Computed values

crystal; system; theory; remark; ε(+2/0) − E_VBM, 4H-SiC [eV]; ε(+1/0) − E_VBM, 4H-SiC [eV]
O vacancy in the near-interface region of the SiO2/4H-SiC stack with polar interfaces, model 3; 0.8 Å deep in amorphous SiO2 measured from interface 1, SiO2 on the (0001) Si face of 4H-SiC; HSE06 hybrid DFT; "one site in one model; one charge is only metastable; this method missed its lab check"; -0.22; -1.09